Calculated properties

| formula | symmetry | case | functional | remark | result |
|---|---|---|---|---|---|
| gaseous CoBr(CO)2 | - | name: bromodicarbonylcobalt | binary-encounter-Bethe (BEB) theory on G0W0 levels//ωB97X-D3(BJ) | not checked against measurements | total electron ionization cross section at 10 eV 0.208 Å²; total electron ionization cross section at 12 eV 1.08 Å²; total electron ionization cross section at 15 eV 2.47 Å²; total electron ionization cross section at 20 eV 4.73 Å²; total electron ionization cross section at 30 eV 8.62 Å²; total electron ionization cross section at 50 eV 12.2 Å² |
| α-aluminum oxide | - | Ta_Al center, charge +1, spin 1/2, about C1 symmetry, nucleus: Ta with 6 O at 1.91 to 2.09 Å, part of the defect and with the most spin | DD-PBE0 on HSE06 geometries | - | spin density integrated over the atom's Voronoi cell 0.725 electrons |
| reaction Rh(EtCp)(chd)* → Rh(cyclo[C(CHCH3)CHCHCHCH])(chd)* + H* on Rh(211) precovered with 1.1 (EtCp) per nm² | - | 1.78 nm² cell, chd: 1,3-cyclohexadiene | rev-vdW-DF2 | this method missed its lab check on clean surfaces' barriers; DFT didn't follow the whole path | transition-state level on the energy profile, with the gas-phase reactant as zero -2.57 eV |
| β-Si3N4(0001) (NH2: 6.0 nm⁻², NH: 6.0 nm⁻²) | - | band of the Si-N stretch of NH2 bonded to Si (mixed with the motion of the slab's own bonds; the higher in wavenumber of 2 such; 3 modes per cell) at the reacting site after the step Ru(dmbd)(CO)3 → Ru(dmbd)(CO)2* + CO (dmbd = 2,3-dimethylbutadiene), cell covering 1.5 square nanometres | rev-vdW-DF2 | such values missed their lab check in r2SCAN+rVV10; the product may have lower forms | intensity-weighted mean harmonic frequency 850 cm⁻¹ |
| 4H-silicon carbide | P63mc | Mg_Si-N_C complex, most stable configuration of each charge state | HSE | not checked against measurements | Fermi level above EV at which the stable charge state changes between 0 and -1, for a hydrostatic volume change of -1.5% 0.757 eV; Fermi level above EV at which the stable charge state changes between 0 and -1, for a hydrostatic volume change of +1.5% 0.751 eV; thermodynamic transition level ε(0/-1) relative to the valence band maximum under -2% biaxial strain in the (001) plane 0.736 eV; thermodynamic transition level ε(0/-1) relative to the valence band maximum under +2% biaxial strain in the (001) plane 0.635 eV; CTL (0/-1) from the valence band edge at -1% strain, [100] uniaxial loading, most favourable orientation 0.739 eV; CTL (0/-1) from the valence band edge at +1% strain, [100] uniaxial loading, most favourable orientation 0.736 eV |
| reaction Ni(iPr-amd)2* → Ni(iPr-amd)* + iPr-amd* on Ni/Si-terminated NiSi(010) (axes b < a < c) | - | iPr-amd: N,N'-diisopropylacetamidinate | harmonic transition-state theory on rev-vdW-DF2 | this method missed its lab check on barriers; the surface itself rearranges | decadic logarithm of the forward rate coefficient in s⁻¹ at 200 °C 8.8; decadic logarithm of the forward rate coefficient in s⁻¹ at 300 °C 9.3; decadic logarithm of the forward rate coefficient in s⁻¹ at 400 °C 9.7 |
| aqueous [Zr(C5H7O2)2(OH)2] | - | distorted octahedral, singlet, ligand bound by 4 carbonyl O; ligand, in any protonation state: acetylacetonate | ωB97M-V/SMD//B3LYP-D4 with no outer waters | - | IAO-derived charge on the zirconium atom 1.70 e; mean intrinsic atomic orbital charge per acetylacetonate ligand -0.40 e; average intrinsic atomic orbital (IAO) charge per OH ligand -0.45 e; maximum hydrogen IAO charge 0.400 e |
| O interstitial in amorphous Ga2O3 | - | mean across sites | HSE | a learned potential made the glass; not checked against measurements; a lower hop is often missed | lowest single-hop barrier (charge -2, the spare oxide ion moves on) 0.98 eV |
| pristine AlN(10-10) | - | C atom (bonded to 2 H, C and Ga; one of 2 alike) of intact adsorbed GaEt3, adsorbed at an areal density of 1.08/nm² | r²SCAN+rVV10 | at best metastable, as a reacted form is lower | C-H bond length (min) 1.09 angstrom; d_max(C–H) 1.10 angstrom; r(C-C) 1.53 angstrom; d_C-Ga 1.99 angstrom; vertical position with respect to the top non-H surface atom prior to adsorption 2.8 angstrom |
| C14 YOs2 | P63/mmc | - | HSE | not checked against measurements; the lattice has imaginary phonons at 295 K in one or more functionals; this method has a lower state, which isn't used | Sharvin conductance per unit area through the (0001) plane 0.674 ×10¹⁵ S/m²; Sharvin conductance per unit area through the (10-10) plane 0.531 ×10¹⁵ S/m²; Sharvin conductance per unit area through the (11-20) plane 0.541 ×10¹⁵ S/m²; Sharvin conductance per unit area through the (10-11) plane 0.611 ×10¹⁵ S/m²; mean ballistic G/A, averaged over all planes 0.617 ×10¹⁵ S/m² |
| oxidation by aqueous H2O2 of the Si–Si bond in silicon modeled as a SiH2(SiH3)–SiH3 cluster | - | explicit solvation by 4 extra waters, 1 molar etchant, oxidation in more than one elementary step | ωB97M-V/SMD//B3LYP-D4 | this method missed its lab check | maximum Gibbs energy rise from the reactants or any minimum to a later transition state at 25 °C 118.6 kJ mol⁻¹; log10 of the reaction rate per bond in 1/s from the Eyring equation at 25 °C with 1 M etchant -8.0; log_10 of the per-bond second-order Eyring rate constant (M⁻¹ s⁻¹) at 25 °C in the dilute limit -8.0 |
| a-In–Ga–Zn–O with cation ratio In:Ga:Zn = 1:1:4 | - | O atom (bonded to 1 Ga and 3 Zn; 2.98 Å from the defect) at an O vacancy (charge +2; the missing O was bonded to 1 In and 3 Zn; nearest metals Zn at 1.8 Å, Zn at 2.0 Å, Zn at 2.2 Å, In at 2.4 Å and Ga at 3.5 Å) | r²SCAN | such values missed their lab check; a learned potential made the glass | electric quadrupole coupling constant C_Q of the O-17 nucleus -2.27 MHz; electric field gradient asymmetry parameter 0.69 |
| SiO2(101) (α-cristobalite, single SiOH: 4.9 nm⁻²) | - | C atom (in C4H10BO2; bonded to 3 H and C; one of 2 alike) of the adsorbed product of the step O-H* + B(OEt)3 → O-B(OEt)2* + EtOH, adsorbed at an areal density of 0.61/nm² | r²SCAN ΔSCF on r²SCAN+rVV10 geometries | not checked against measurements; the product may have lower forms | core-level C 1s binding-energy shift (relative to C bonded to 3 H and C in gaseous B(OEt)3) -0.20 eV; initial-state part of the C 1s shift (relative to C bonded to 3 H and C in gaseous B(OEt)3) 0.42 eV; final-state (screening) part of the C 1s shift (relative to C bonded to 3 H and C in gaseous B(OEt)3) -0.62 eV |
| Y/Ta co-substituted Pca2₁ Hf0.5Zr0.5O2 (Y on 6.25% of cation sites, Ta on 6.25% of cation sites) | - | (001) film, 0% biaxial strain, one Hf14Zr14Y2Ta2O64 SQS | r²SCAN+rVV10 | - | average polar anion displacement relative to the fluorite structure 0.284 angstrom |
| CH2OH(a) → CHOH(a) + H(a) on the Al-terminated (100) face of NiAl | - | - | RPBE//rev-vdW-DF2 | not checked against measurements | reaction energy at infinite separation of the adsorbed species 0.36 eV |
| perovskite CaTiO3 with 1 Zn for Ca in 8 formula units | - | stress-free, space group Pm | r²SCAN+rVV10 | not checked against measurements | Zn effective coordination number 3.5; largest deviation of Zn from its ideal lattice site 0.61 angstrom; avg. bond distance for Ti 1.943 angstrom; length of the shortest bond to any titanium atom 1.842 angstrom; Ti effective coordination number 5.7; largest deviation of Ti from its ideal lattice site 0.17 angstrom |
| Si-doped GaP (F-43m, 7.7×10²⁰ cm⁻³, 3.12% of P sites substituted) | - | periodic neutral impurities, r2SCAN lattice of the undoped host, spin-orbit coupling neglected | TASK on r²SCAN geometries | not checked against measurements | depth of EF below the valence-band edge for rigid undoped-host bands with the same hole count 0.229 eV; Fermi-level DOS of the undoped crystal in the rigid-band approximation (RBA) at the same hole density p 5.2e+21 per eV per cm³ |
| the reaction Ir(PF3)* → Ir* + PF3* on Si-terminated IrSi(011) (axes b < a < c) precovered with 10.2 P per nm² | - | 1.57 nm² cell | harmonic transition-state theory on r²SCAN+rVV10//rev-vdW-DF2 | the same calculation in rev-vdW-DF2 missed its lab check on clean surfaces' barriers; the surface itself rearranges; the layer rearranges into a higher form than its reference, and a lower one may exist; an adsorbed state may be short-lived | log10(k_rev/s⁻¹) at 300 °C, per site at unit coverages 9.5 |
| tantalum | Im-3m | migration of the Zn interstitial | PBEsol on r²SCAN geometries | not checked against measurements; activation energies built on it missed their lab check | barrier to long-range 3D migration 0.22 eV |
| a shorted capacitor of polar (Pca21) Hf0.5Zr0.5O2 (001) between O-ended RuO2(100) electrodes | - | 8 cation planes thick, ordered alloy, rutile RuO2 strained to fit the film, abrupt single-domain model, polarization counted from cubic fluorite, with 1 O added for each outermost cation at its top interface, polarized toward the top interface | r²SCAN+rVV10 | the same calculation in HSE06 missed its lab check; carriers spilled into the film in r2SCAN+rVV10, so barriers and fields reflect a pinned band edge, not the interface | φBn at the interface where P points from the electrode into the film 3.66 eV; electron barrier Φe at the interface with positive bound polarization charge 5.16 eV; hole injection barrier at the electrode from which the polarization points away 1.01 eV; depth of the valence-band maximum below the electrode Fermi level (P toward the interface) -0.49 eV |
| pentatitanium trisilicide | P63/mcm | vacancy-mediated migration of Be, substituting for Ti, as a complex with a vacant Ti site | r²SCAN | - | m_Be, lowest-energy state 0 Bohr magnetons; defect relaxation volume in the ground state -12.8 Å3; minimum Be-Ti distance in the ground state 2.51 angstrom; minimum Be-Si distance in the ground state 2.56 angstrom |
| Al(CH3)2 adsorbed on Al-terminated Al3Ti(110) precovered with 8.6 CH3 per nm² | - | 1.4 nm² cell | RPBE//rev-vdW-DF2 | the same calculation in rev-vdW-DF2 missed its lab check on clean surfaces; the layer rearranges into a lower form than its reference; an adsorbed state may be short-lived; the layer is metastable | E_form (ref. Al(s), CH4(g), H2(g)) 4.77 eV; ΔE_ads relative to the clean surface (positive = weaker adsorption) 3.73 eV |
| slab of Pca2_1 Hf0.5Zr0.5O2(111) in contact on both sides with the (111) surface of short-circuited rhodium electrodes | - | 6 cation planes thick, ordered alloy, fcc Rh strained to fit the film, abrupt single-domain model, polarization counted from cubic fluorite, with 1 O added for each outermost cation at its top interface, at the bottom electrode | TASK on r²SCAN+rVV10 geometries | the same calculation in r2SCAN+rVV10 missed its lab check; includes any change in the interface's bonding | switching-induced shift of the electron injection barrier (P away from minus toward the electrode) 0.03 eV |
| O diffusion along the coincidence interface of Mo(110) with N-terminated wurtzite AlN(000-1) | - | matched at 6:5 surface cells, rotated by 19.5°, AlN strained by 1.4% and -0.6% | RPBE | the same calculation in r2SCAN missed its lab check; an idealized interface | substitutional O energy relative to the most stable O site there 0.00 eV; relative stability of the O interstitial (energy above the lowest-energy O state there) 0.43 eV |